DFT results

TaPt2S3Se3 (space group P3m1) (-2.4% uniaxial strain along [1-100]) was studied in r2SCAN+rVV10, where its calculated energy gap equals 0.00 eV.
Al3GaO4 (space group C2) was studied in r2SCANh, where its calculated energy gap equals 3.14 eV.
La3SnO (space group Pm-3m) was studied in HSE12s, where its calculated energy gap equals 0.00 eV.
SnSi3GeO9 (space group C2) was studied in HISS, where its calculated energy gap equals 5.07 eV.
NaF (space group P63/mmc) was studied in PBE0, where its calculated energy gap equals 8.42 eV. Measurements on NaF (Fm-3m) find a band gap of 11.5 eV (approximate value).
Within DFT-HSE06, Ba2LaZrO6 (space group C2/m) (under an applied pressure of 4 GPa) is found to have a calculated energy gap of 0.00 eV.
Within DSH, Ba4Se3Te (space group Pmmm) is found to have a calculated energy gap of 3.27 eV.
Within DFT-HSE06, Mg2CdZn3O6 (space group P3m1) is found to have a calculated energy gap of 3.00 eV.
Within r2SCAN+D3(BJ), Ga2IClBr4 (space group P1) is found to have a calculated energy gap of 2.31 eV.
YSeI (space group Pmmn) ((001) plane strained biaxially by -2%) was studied in HSE06+D3, where its calculated energy gap equals 3.02 eV.
Cs3FBr2 (space group P-3m1) was studied in DFT-r2SCAN, where its calculated energy gap equals 4.97 eV.
Lu2In3Ga3N8 (space group P3m1) (in the unit cell of Sc2In3Ga3N8) was studied in DFT-r2SCAN, where its calculated energy gap equals 1.05 eV.
hexagonal ZnS (-1.6% axial strain in the [11-20] direction) was studied in DFT-HSE06, where its calculated energy gap equals 3.26 eV. Experiment gives unstrained ZnS (2H, P63mc) a band gap of 3.91 eV (2 K, gap at Gamma).
Cs2HgPo2 (space group C2/m) was studied in LDA (VWN), where its calculated energy gap equals 0.68 eV.
Ga2O3 (space group Pbcn) was studied in GW (G₀W₀@r2SCAN), where its calculated energy gap equals 4.66 eV. When Ga2O3 (β, monoclinic) is measured, the band gap is 4.6 eV (direct, approximate).
FrLaS2 (space group P63/mmc) (in the unit cell of FrLuS2) was studied in DFT-HSE06, where its calculated energy gap equals 2.95 eV.